Crystal & Space group & Theory & Remark & Result \\
\hline
AgCl$_3$Cs & I4/mmm & r²SCAN+SOC & The undoped crystal's own electrons and holes change the coefficient by 10 μV/K or more up to 10²¹ per cm³ at 300 K, up to 10²¹ at 600 K and up to 10²¹ at 900 K, and the second set's often at heavier doping and lower temperature too. Those values, of which some even have their sign reversed, hang on the overlap, and on giving electrons and holes the same relaxation time. r2SCAN can close a real gap. HSE06 gives these bands no gap & ratio of electrical conductivity to relaxation time at 300 K without doping 96 ×10¹⁸ per Ω m s; ratio of electrical conductivity to relaxation time at 600 K without doping 96 ×10¹⁸ per Ω m s; ratio of electrical conductivity to relaxation time at 900 K without doping 97 ×10¹⁸ per Ω m s \\
Cu4Mo5O17 & P-1 & r²SCAN+SOC & The undoped crystal's own electrons and holes change the coefficient by 10 μV/K or more up to 10¹⁸ per cm³ at 600 K and up to 10²⁰ at 900 K, and the second set's often at heavier doping and lower temperature too. Those values, of which some even have their sign reversed, hang on the gap, and on giving electrons and holes the same relaxation time. r2SCAN usually makes a gap too narrow. HSE06 gives these bands a gap of 1.66 eV; The holes are so heavy that they may hop rather than move in bands, which the calculation assumes & ratio of electrical conductivity to relaxation time at 600 K without doping 0.0011 ×10¹⁸ per Ω m s; ratio of electrical conductivity to relaxation time at 900 K without doping 0.022 ×10¹⁸ per Ω m s \\
Al$_2$Sn$_2$Sr$_3$ & Immm & HSE06+SOC & - & σ$_{cc}$/τ at zero doping and T = 300 K 18 ×10¹⁸ per Ω m s; σ$_{cc}$/τ at zero doping and T = 600 K 17 ×10¹⁸ per Ω m s; σ$_{cc}$/τ at zero doping and T = 900 K 17 ×10¹⁸ per Ω m s \\
AsS$_2$Sb$_2$ & C2/m & HSE06+SOC & - & intrinsic σ/τ along the most conductive axis at 300 K 2.9e-05 ×10¹⁸ per Ω m s; intrinsic σ/τ along the most conductive axis at 600 K 0.023 ×10¹⁸ per Ω m s; intrinsic σ/τ along the most conductive axis at 900 K 0.28 ×10¹⁸ per Ω m s; undoped electrical conductivity over relaxation time along the second principal axis at 300 K 1e-05 ×10¹⁸ per Ω m s; undoped electrical conductivity over relaxation time along the second principal axis at 600 K 0.0077 ×10¹⁸ per Ω m s; undoped electrical conductivity over relaxation time along the second principal axis at 900 K 0.087 ×10¹⁸ per Ω m s \\